Calculated properties

With LDA, we obtain for TiHf2NbO8 (Pmmm) (remark: doubtful) a density of states within about 0.4 eV of the Fermi level of 0.315 states/eV per atom.